Simulation summary

[DD-r2SCAN] monoclinic HfO2 in P21/c, Ca on Hf's site next to interstitial F, net spin 1 μB at charge -2 and 0 μB at charge -3, in a metastable form at charge -3 (remark: one charge is never the lowest (negative U); the host also self-traps holes; from an extrapolated curve; such barriers missed their lab check, and real ones can be far lower): classical activation energy for hole capture at charge -3, from the CC diagram = 0.39 eV
[HISS] 4H-SiC in P63mc, Mg on Si's site next to Mg on Si's site, on the hexagonal site of Si and the quasi-cubic site of Si, net spin 3 μB at charge -1 and 2 μB at charge -2, in a metastable form at charge -2 (remark: the spin is unsure; the pair isn't bound at some charges; from an extrapolated curve; such barriers missed their lab check, and real ones can be far lower): classical electron-capture energy barrier from the crossing of the configuration-coordinate curves, initial charge -1 = 1.43 eV, classical activation energy for hole capture at charge -2, from the CC diagram = 0.55 eV
[HSE] ordered Hf0.5Zr0.5O2 in Pc, no. 7, tungsten atom occupying a hafnium lattice site next to hydrogen in an interstitial position (W_Hf–H_i), net spin 1 μB at charge +2 and 2 μB at charge +1, in a metastable form at charge +2 (remark: the pair isn't bound at some charges; the host also self-traps holes; from an extrapolated curve; such barriers missed their lab check, and real ones can be far lower): classical activation energy for hole capture at charge +1, from the CC diagram = 1.36 eV